As₂Se₃ [C2/m], As-site Ta (6-fold site), 1 in 12 | r2SCAN+rVV10 | substitutional energy: -1.03 eV
Nb₃B₄ [C2/m], B-site C (3-fold site), 1 in 20 | r2SCAN+SOC (remark: doubtful: it includes the strain energy of another functional's geometry) | substitutional energy: 2.33 eV
Cs₂PdBi₂ [C2/c], Cs-site K (18-fold site), 1 in 12 | MACE-MPA-0 (machine-learned potential) | substitutional energy: 0.32 eV
Hf₃NbC₄ [Cmmm], C-site O (next to 4 Hf and 2 Nb), 1 in 16 | HSE06 | substitutional energy: -3.36 eV
Y9In3N2 [P-3m1], Sn substituting for In (site 2 of 2), 1 in 6 | r2SCAN+rVV10 | substitutional energy: -0.32 eV
CdHgZn₂Te₄ [P-4m2], Hg-site Ga, 1 in 4 | MACE-MPA-0 (machine-learned potential) | substitutional energy: 0.07 eV
NiAs-type CoSb, Sb-site Bi, 1 in 16 | PET-MAD-S 1.6 (machine-learned potential) | substitutional energy: 0.80 eV
Cd3STe2 [P1], P substituting for Te (site 1 of 4), 1 in 8 | r2SCAN+SOC (remark: doubtful: it includes the strain energy of another functional's geometry) | substitutional energy: 1.49 eV
TiS₂ [I4₁/amd], Ti-site In, 1 in 8 | optB88-vdW | substitutional energy: 3.82 eV
Be₂Zn₄SeTe₅ [Cm], Zn-site Al (site 4 of 4), 1 in 12 | r²SCAN (remark: doubtful) | substitutional energy: 1.47 eV
Ca₂Pd₄ZnGe₃ [P-4m2], Pd-site Ag (site 1 of 3), 1 in 16 | rev-vdW-DF2 (remark: doubtful: it includes the strain energy of another functional's geometry) | substitutional energy: 1.05 eV
HfZrNb₂N₄ [P-1], N-site S (next to 1 Hf, 3 Nb and 2 Zr), 1 in 16 | SevenNet-0 (machine-learned potential) | substitutional energy: 1.64 eV
SrAuF₄ [I4/mcm], F-site O, 1 in 16 | HSE06 (remark: doubtful: this method may have relaxed the cell to another structure than the given one) | substitutional energy: 1.24 eV
ScGe₂TaO₈ [I-4m2], O-site N (site 1 of 2), 1 in 32 | WC (remark: doubtful: it includes the strain energy of another functional's geometry) | substitutional energy: 4.51 eV
ε-TiO, Ti-site In (6-fold site), 1 in 18 | HSE06 (remark: doubtful: it includes the strain energy of another functional's geometry) | substitutional energy: 5.78 eV
Fr₂VBr₆ [Fm-3m], vanadium-site Ga, 1 in 4 | r²SCAN (remark: doubtful: the cells may be in different spin or electronic states, so their differences needn't come from the stated change) | substitutional energy: 1.22 eV
Na₄CoO₄ [P-1], O-site Cl (site 4 of 4), 1 in 16 | SCAN+rVV10 (remark: not the ground state; doubtful: it includes the strain energy of another functional's geometry) | substitutional energy: 0.41 eV
Rb2MnBr4 [I4/mmm], Cs substituting for Rb, 1 in 8 | PET-OMat-S (machine-learned potential) | substitutional energy: -0.14 eV
W2TiMoS8 [P3m1], Bi substituting for Mo, 1 in 4 | HSE06+D3(BJ) (remark: doubtful: it includes the strain energy of another functional's geometry) | substitutional energy: 6.91 eV
Pd₁₃Al₉ [P-3m1], Al-site Sn (site 1 of 3), 1 in 18 | HSE06 (remark: doubtful) | substitutional energy: 0.82 eV
AgCuCdSiTe₄ [I-4], Cd-site Au, 1 in 5 | r2SCAN+D4 | substitutional energy: 1.12 eV
kesterite Cu2ZnSnSe4 [I-4], Zr substituting for Cu (site 2 of 2), 1 in 10 | GAM (remark: doubtful) | substitutional energy: 0.00 eV
Ru3Sn7 [Im-3m], Os substituting for Ru, 1 in 12 | MACE-MPA-0 (machine-learned potential) | substitutional energy: 0.72 eV
Pd₁₄ZnAs [Amm2], Pd-site Rh (site 1 of 7), 1 in 28 | r²SCAN | substitutional energy: 0.58 eV